Computed values

Q: What does PBEsol on r2SCAN+rVV10 geometries give for a shorted capacitor of polar (Pca21) HfO2 (001) between RhAl(110) electrodes (8 cation planes thick, CsCl-type RhAl strained to fit the film, abrupt single-domain model, polarization counted from cubic fluorite, polarized from bottom to top, with one O moved from the film's outermost layer into the electrode at the top interface, one per 79 Å², neutral cell) (remark: the same calculation in r2SCAN+rVV10 missed its lab check; an electrode reconstructed)?
A: The energy change on moving that oxygen atom into the electrode is 2.81 eV.

Task: estimate the hybrid DFT (HSE06) result for Mn on Al's site in Al7BN8 in Cm (an ordered alloy, on the 4b site with 4 N neighbours at a mean 1.90 Å).
Answer: minimum Mn–N interatomic distance in charge state -1 2.02 Å, off-center distance of the Mn dopant, charge state -1 0.06 Å, minimum Mn–N interatomic distance in charge state -2 2.06 Å and off-center distance of the Mn dopant, charge state -2 0.25 Å

Q: What does harmonic transition-state theory on r2SCAN+rVV10//rev-vdW-DF2 give for the reaction N2H4* → NH2NH* + H* on Ru(0001) precovered with 2.9 TMM per nm² (1.02 nm² cell, tmm: trimethylenemethane) (remark: the same calculation in rev-vdW-DF2 missed its lab check on clean surfaces' barriers; any barrier to entering the layer is left out)?
A: The log10 of the reactive uptake coefficient at 300 °C, excluding site blocking by the layer is -1.5.

Task: estimate the harmonic transition-state theory on r2SCAN+rVV10//rev-vdW-DF2 result for the reaction Al(N(CH3)2)3* + Ti(CH3)Cl3* → Al(N(CH3)2)3Cl* + Ti(CH3)Cl2* on Al-terminated Al3Ti(110) (remark: the same calculation in rev-vdW-DF2 missed its lab check on barriers).
Answer: log10(kf/s⁻¹) at 200 °C, per site at unit coverages -2.1, log10(kf/s⁻¹) at 300 °C, per site at unit coverages 0.6 and log10(kf/s⁻¹) at 400 °C, per site at unit coverages 2.6

Task: estimate the RPBE on r2SCAN geometries result for Sb migration by the vacancy mechanism in Pd2Si in P-62m (on Pd's site, paired with a vacancy of Pd) (remark: the same calculation in r2SCAN missed its lab check; the whole cell distorts, so it may depend on the cell's size; an upper bound).
Answer: extrinsic diffusion activation energy (fixed vacancy concentration) 0.77 eV

Q: What does r2SCAN+rVV10 give for the reaction CH2CH(CH3)2* → H* + CH2C(CH3)2(g) (β-hydride elimination; the group's β H atom goes to a surface Ge atom that is two bonds from its site) at the two atoms of one dimer (Ge-CH2CH(CH3)2 and Ge-H) on Si(001)-2×1 topped by a layer of Ge and otherwise clean (2.36 nm² surface cell) (remark: not checked against measurements; a state with two lone dangling bonds may have a lower, spin-polarized form)?
A: The Ea is 1.34 eV, the reverse activation energy relative to the adsorbed products is 0.55 eV and the overall energy barrier including desorption (largest rise from any state to a subsequent one) is 1.78 eV.

Q: What does DFT (r2SCAN) give for gallium diffusion via vacancies in Ti2AlC in P6_3/mmc (substitutional on the Al site, paired with V_Al) (remark: not checked against measurements; activation energies built on it missed their lab check)?
A: The Em in the (001) plane is 0.89 eV and the highest saddle-point energy for solute jumps, relative to the most stable solute–vacancy pair is 0.68 eV.

Q: What does DD-PBE0 on HSE06 geometries give for Y on Hf's site next to a vacancy of O in HfZrO4 in Pc (polar orthorhombic phase, Hf and Zr in alternate (001) planes, charge 0, spin 1/2, on the O site with 2 Hf and 1 Zr at a mean 2.11 Å, about C1 symmetry, nucleus: Zr with 6 O at 2.03 to 2.22 Å, with the most spin) (remark: the isotropic part is numerically unsure by about 3 MHz; the isotropic part lacks core polarization)?
A: The ⁹¹Zr isotropic hyperfine coupling constant is -81.0 MHz.

Q: What does r2SCAN+rVV10 give for Ca/Nb co-doped rocksalt GaN with 8.33% Ca and 4.17% Nb on the cation sites (fully relaxed, single Ga42Ca4Nb2N48 SQS)?
A: The average Bader charge of Ga is 1.72 e, the average Bader charge of Nb is 2.49 e, the average Bader charge of Ca is 1.43 e and the average Bader charge of N is -1.72 e.

Q: What does PW6B95-D3(BJ)//ωB97X-D3(BJ) give for the post-reactive complex in the gas-phase reaction of Ir(NH2)F5 with NH3 to give Ir(NH2)2F4 and HF (multiplicity = 4) (remark: not checked against measurements; strong spin-orbit coupling is left out)?
A: The enthalpy change from the free reactants at 298 K is -114.0 kJ/mol.

Task: estimate the r2SCAN + T-matrix and Boltzmann transport result for interstitial Fe in beta-Si3N4 in P63/m (neutral, 2 unpaired electrons, averaged over directions) (remark: this method missed its lab check; leaves out scattering by the defect's spin or reorientation; may not be converged in the phonon mesh; this method makes the pure crystal's conductivity far too high; rough, as an atom is too loosely held to be harmonic).
Answer: 300 K lattice thermal conductivity at a defect density of 1E17 cm-3 204 W/(m·K), kL (300 K, defect conc. 1e18 cm⁻³) 199 W/(m·K), lattice thermal conductivity κl (300 K, 1e19 defects/cm³) 182 W/(m·K), lattice thermal conductivity (LTC) with 1 × 10^20 defects/cm^3 at T = 300 K 124 W/(m·K) and phonon heat conductivity for 1 × 10²¹ defects per cubic centimeter at 300 K 43.6 W/(m·K)

Task: estimate the ωB97X-D3(BJ) result for the transition state of the gas-phase protolysis Pt(MeCp)(CH3)2(NH2) + NH3 → Pt(MeCp)(CH3)(NH2)2 + CH4 (via the spin-singlet route).
Answer: length of the developing hydrogen–carbon bond 1.35 Å and Mayer bond order of the developing hydrogen–carbon bond 0.53

Task: estimate the HSE06 on r2SCAN geometries result for an interstitial Rh in PSG, P/Si = 0.125 (charge state q = +1, electron chemical potential at midgap, average over the cells' most stable sites) (remark: not checked against measurements; the glass is a bond-switching model).
Answer: solution energy with a gas-phase Rh atom as reference -2.03 eV

Task: estimate the ωB97M-V/SMD//B3LYP-D4 result for the Si-Si bond of SiH-Si at a corner of an H-terminated ten-atom silicon cluster (a (111) surface model), oxidized by H2O2 in the presence of HF in water (3 additional explicit water molecules, 1 M preassociated etchant, single-step oxidation) (remark: this method missed its lab check).
Answer: gas-phase electronic energy term in the Gibbs free energy barrier ΔG‡ at 25 °C 97.1 kJ/mol, implicit-solvent correction to the activation free energy at 25 °C -10.8 kJ/mol, zero-point correction to the Gibbs free energy barrier at 25 °C -5.1 kJ/mol, finite-temperature enthalpy correction to the Gibbs free energy barrier (without ZPVE) at 25 °C 1.8 kJ/mol and -TΔS term in the Gibbs free energy barrier at 25 °C 50.2 kJ/mol

Q: What does RPBE//r2SCAN+rVV10 give for the removal of one surface atom as GaCl3(g) on (10-10) surface of GaN, capped with one OH per top-layer Ga and one H per top-layer N, in which 4.1 OH per nm² have been replaced by Cl (surface unit cell of 0.99 nm²) (remark: not checked against measurements; an upper bound)?
A: The ΔE_rem (minimum over sites found, any ligands supplied by the surface) is 4.05 eV.

Task: estimate the LAK on r2SCAN geometries result for GaAs (F-43m) at 6.25% Sn occupancy of the As site (1.4×10²¹ Sn atoms per cm³) (periodically doped with neutral impurities, r2SCAN cell parameters from before doping, excluding SOC) (remark: the same calculation in HSE06 missed its lab check).
Answer: calculated hole-induced band gap change in the pristine host (jellium model, equal carrier density) 0.001 eV, increase in the optical gap ΔEg,opt (undoped host, equal hole density in jellium) 0.626 eV, optical effective mass for the same hole doping modelled by a uniform neutralising background instead of dopants 0.456 m0 and unscreened plasma energy of the pristine host with as many holes and a uniform compensating background charge 2.04 eV

Q: What does r2SCAN+rVV10 give for a single Pd adatom at a close-packed step of Ir(100)?
A: The shortest distance to an Ir atom at the bottom of the step is 2.63 Å, the Bader partial charge at the base of the step is 0.05 e and the Hirshfeld local magnetic moment magnitude at the bottom of the step is 0.00 μ_B.

Q: What does ωB97X-D3(BJ) give for an intermediate of the gas-phase insertion RuCl2(CO)3 + SiF2 → Ru(SiClF2)Cl(CO)3 (singlet, with both the old and the new bonds)?
A: The d(Ru–Cl) for the bond broken by the reaction is 2.59 Å, the Ru–Cl Mayer BO (bond cleaved in the reaction) is 0.39, the d(Ru–Si) for the bond formed by the reaction is 2.27 Å, the Ru-Si Mayer bond order (bond formed by the reaction) is 0.93, the d(Si–Cl) for the bond formed by the reaction is 2.14 Å and the Si-Cl Mayer bond order (bond formed by the reaction) is 0.89.

Task: estimate the r2SCAN on HSE06 geometries result for Cl on O's site next to Mg on Ga's site in β-Ga2O3 in C2/m (charge +1, spin 1/2, on the O site with 3 Ga at a mean 1.91 Å and the Ga site with 6 O at a mean 2.00 Å, about C1 symmetry, nucleus: Mg with 5 O at 1.95 to 2.17 Å and 1 Cl at 2.40 Å, part of the defect, 2.17 Å from the atom with the most spin) (remark: the isotropic part lacks core polarization).
Answer: isotropic HFCC of magnesium-25 1.79 MHz and b(²⁵Mg) = (A∥ − a)/2 -0.18 MHz

Q: What does rev-vdW-DF2 give for CH2NN adsorbed on Pt(111)?
A: The shortest C-Pt distance (adsorbate C, surface Pt) is 2.07 Å, the shortest N-Pt distance (adsorbate N, surface Pt) is 2.04 Å, the C–H bond length in the adsorbate is 1.10 Å, the C–N bond length in the adsorbate is 1.45 Å and the N–N bond length in the adsorbate is 1.18 Å.

Task: estimate the rev-vdW-DF2 result for the reaction Sc(N(CH3)2)3* → Sc(CH3NCH2)(N(CH3)2)2* + H* on Sc/Si-terminated ScSi(010) (axes c < a < b) (remark: this method puts whole depositions too far uphill).
Answer: ΔE of reaction with adsorbates at infinite separation -0.55 eV

Task: estimate the hybrid DFT (HSE06) result for the carbon–carbon complex (C_O–C_O) in monoclinic ZrO2 (charge +1, spin 1/2, on the O site with 3 Zr at a mean 2.09 Å and the O site with 3 Zr at a mean 2.09 Å, about C1 symmetry, nucleus: Zr with 6 O at 2.06 to 2.22 Å and 1 C at 2.38 Å, 2.38 Å from the atom with the most spin) (remark: hardly checked against measurements for such a metal; the orbital term is left out, and may be large; the isotropic part lacks core polarization).
Answer: ⁹¹Zr dipolar hyperfine term T (A∥ = a_iso + 2T) -2.61 MHz

Q: What does DFT (r2SCAN) give for W diffusion along the symmetrical [1-10] tilt boundary (Σ = 3, (111) boundary plane) in face-centred cubic Rh (remark: this method missed its lab check)?
A: The relative energy of substitutional W, referenced to the most stable W state there is 0.00 eV and the relative energy of the substitutional W–vacancy pair on Rh sites, referenced to the most stable W state there is 1.47 eV.

Task: estimate the DFT (r2SCAN) result for an O atom (bonded to 1 In, 1 Ga and 2 Zn at 1.90 to 2.33 Å) in In-Ga-Zn oxide (amorphous, 1:3:2 metal atomic ratio) (non-defective cell, melt-quench realization 6) (remark: such values missed their lab check; a learned potential made the glass).
Answer: ¹⁷O quadrupolar coupling constant C_Q 4.58 MHz and EFG asymmetry parameter η 0.51